r²SCAN predicts that an O atom (bonded to 1 In, 1 Ga and 1 Zn; to 1 In and 2 Ga without the defect; 2.25 Å from the defect) at an O vacancy (charge +2; the missing O was bonded to 1 Ga and 2 Zn; nearest metals Zn at 2.3 Å, Ga at 2.3 Å, Ga at 3.0 Å, Zn at 3.2 Å and Ga at 3.8 Å) in amorphous InGaZnO4 with a low mass density of 5.53 g cm⁻³ (remark: such values missed their lab check; a learned potential made the glass; includes a lasting rearrangement of the glass) has a quadrupole coupling C_Q of ¹⁷O of 5.44 MHz and a field-gradient asymmetry η of 0.27.